First-principles data

- *MoF$_{5}$ → *MoF$_{4}$ + *F on Mo(110) predosed with silicon to 10.7 atoms nm⁻², surface cell area 1.12 nm²: rev-vdW-DF2 (remark: this method missed its lab check on clean surfaces' barriers; a ligand has nearly left the adsorbed molecule) E$_{a}$ from the adsorbed reactant 0.03 eV
- loss of one H atom from adsorbed CH$_{2}$NH$_{2}$ to the surface, forming CH$_{2}$NH* and H*, on Al-terminated Ni$_{2}$Al$_{3}$(10$\bar{1}$1): optB88-vdW//rev-vdW-DF2 (remark: the same calculation in rev-vdW-DF2 missed its lab check) E$_{a}$ from the adsorbed reactant 1.01 eV
- reaction Zr(CH3CH(CH2)CH3)CpCl2* → ZrCpCl2* + CH3CH(CH2)CH3* on Al-terminated D023-ZrAl3(110): optB88-vdW//rev-vdW-DF2 (remark: the same calculation in rev-vdW-DF2 missed its lab check; the barrier may be too low, as DFT didn't follow the whole path) E$_{a}$ from the adsorbed reactant 0.07 eV
- splitting of surface-bound CH$_{3}$CH(CH$_{3}$)O into surface-bound CH$_{3}$CH(CH$_{2}$)O and one hydrogen adatom on the silicon/titanium-terminated (131) face of C54 TiSi$_{2}$ (a-axis shortest, c-axis longest): rev-vdW-DF2 (remark: this method missed its lab check) E$_{a}$ from the adsorbed reactant 1.33 eV
- bond scission of adsorbed CH$_{2}$C that gives CHC* and H* on rhodium (100): optB88-vdW//rev-vdW-DF2 (remark: the same calculation in rev-vdW-DF2 missed its lab check) E$_{a}$ from the adsorbed reactant 0.58 eV
- reaction Ti(N(CH3)2)2(NH3)(Cp)* → Ti(HN(CH3)2)(N(CH3)2)(NH2)(Cp)* on N/Ti-terminated TiN(100): optB88-vdW//rev-vdW-DF2 (remark: the same calculation in rev-vdW-DF2 missed its lab check; only an estimate, as no saddle converged; further bonds break past the saddle) E$_{a}$ from the adsorbed reactant 1.22 eV
- reaction Ru(Me-amd)(CO)* → Ru(Me-amd)* + CO* on Al/Ru-terminated RuAl(110), Me-amd: N,N'-dimethylacetamidinate: rev-vdW-DF2 (remark: this method missed its lab check) E$_{a}$ from the adsorbed reactant 0.60 eV
- reaction Ru(cymene)(tmm)* → Ru(cyclo[C(C(CH3)2)CHCHC(CH3)CHCH])(tmm)* + H* on Ru(0001) precovered with 10.1 H per nm², 1.59 nm² cell, cymene: p-cymene, tmm: trimethylenemethane: rev-vdW-DF2 (remark: this method missed its lab check on clean surfaces' barriers; the search may have missed a lower arrangement of the layer) E$_{a}$ from the adsorbed reactant 0.19 eV, transition-state energy relative to that on the clean surface, both referenced to the gas phase 0.44 eV
- the reaction Ni(iPr-dad)2* → Ni(CH3CH(CH3)NCHCHNC(CH3)CH3)(iPr-dad)* + H* on Al/Ni-terminated NiAl(110) precovered with 21.9 Ni per nm², 1.64 nm² cell, iPr-dad: 1,4-diisopropyl-1,4-diazabutadiene: r2SCAN+rVV10//rev-vdW-DF2 (remark: the same calculation in rev-vdW-DF2 missed its lab check on clean surfaces' barriers; may include the slab's own magnetism) E$_{a}$ from the adsorbed reactant 0.69 eV, saddle-point energy with respect to the gaseous reactant -2.50 eV
- the reaction CH3CC* → CH2CC* + H* on Co/Si-terminated CoSi2(110): optB88-vdW//rev-vdW-DF2 (remark: the same calculation in rev-vdW-DF2 missed its lab check) E$_{a}$ from the adsorbed reactant 1.32 eV
- loss of one H atom from adsorbed H$_{2}$O$_{2}$ to the Ir(111) surface, leaving OOH* and H*, at a CH$_{2}$CHCH$_{2}$ precoverage of 2.9 per nm², surface cell area 1.03 nm²: optB88-vdW//rev-vdW-DF2 (remark: the same calculation in rev-vdW-DF2 missed its lab check on clean surfaces' barriers) E$_{a}$ from the adsorbed reactant 0.58 eV
- bond scission of adsorbed CH$_{3}$CH$_{2}$CH$_{2}$ that gives CH$_{3}$CHCH$_{2}$* and H* on platinum (111): optB88-vdW//rev-vdW-DF2 (remark: the same calculation in rev-vdW-DF2 missed its lab check) E$_{a}$ from the adsorbed reactant 0.68 eV
- elementary step *SiCl2CH3 → *SiClCH3 + *Cl on the Ni/Si-terminated (010) facet of NiSi in the cell setting with b < a < c: RPBE//rev-vdW-DF2 E$_{a}$ from the adsorbed reactant 0.39 eV
- hydrogen loss from adsorbed CH$_{4}$ (CH$_{4}$* → CH$_{3}$* + H*) on the Mo/Si-terminated (110) slab of tetragonal MoSi$_{2}$: optB88-vdW//rev-vdW-DF2 (remark: the same calculation in rev-vdW-DF2 missed its lab check) E$_{a}$ from the adsorbed reactant 0.97 eV, saddle-point energy with respect to the gaseous reactant 0.72 eV
- Hf(HI)NI₃(a) → HfNI₃(a) + HI(a), HfN(100), Hf/N termination: RPBE//rev-vdW-DF2 (remark: freeing the products takes more than this barrier; only an estimate, as no saddle converged; a reactant or product has no intact minimum) E$_{a}$ from the adsorbed reactant 0.08 eV
- the reaction SiCl4* → SiCl3* + Cl* on Si-terminated Mo3Si(110) precovered with 7.4 Cl per nm², 1.35 nm² cell: optB88-vdW//rev-vdW-DF2 (remark: the same calculation in rev-vdW-DF2 missed its lab check on clean surfaces' barriers; the layer rearranges into a higher form than its reference, and a lower one may exist) E$_{a}$ from the adsorbed reactant 1.80 eV, saddle-point energy with respect to the gaseous reactant 1.33 eV
- *SiH$_{2}$F$_{2}$ → *SiH$_{2}$F + *F on the Si/Ti-terminated Ti$_{5}$Si$_{3}$(0001) facet: optB88-vdW//rev-vdW-DF2 (remark: the same calculation in rev-vdW-DF2 missed its lab check; the program warned about an electronic state; the barrier may be too low, as DFT didn't follow the whole path) E$_{a}$ from the adsorbed reactant 0.29 eV, saddle-point energy with respect to the gaseous reactant -1.98 eV
- elementary step Ta(CH$_{3}$)(NH)Cl$_{2}$(ad) → Ta(CH$_{3}$)Cl$_{2}$(ad) + NH(ad) on ε-TaN(10$\bar{1}$1) terminated by N atoms: optB88-vdW//rev-vdW-DF2 (remark: the same calculation in rev-vdW-DF2 missed its lab check; the saddle has no imaginary mode on a rigid slab; the barrier may be far too high, as the path may not begin at the reactant's lowest pose) E$_{a}$ from the adsorbed reactant 0.81 eV
- splitting of surface-bound SiH$_{4}$ into adsorbed SiH$_{3}$ and one hydrogen adatom on the silicon-terminated (112) face of tetragonal WSi$_{2}$ precovered with 6.4 bromine atoms per square nanometer, surface cell area 1.24 nm²: RPBE//rev-vdW-DF2 (remark: the surface itself rearranges; the layer has a lower arrangement that the search missed; the reactant is unbound in this method, so this means little) E$_{a}$ from the adsorbed reactant 1.28 eV
- reaction Al(hfac)Cl* → Al(hfac)* + Cl* on Al/Cu-terminated η2-CuAl(001) (axes b < c < a), hfac: hexafluoroacetylacetonate: RPBE//rev-vdW-DF2 E$_{a}$ from the adsorbed reactant 0.80 eV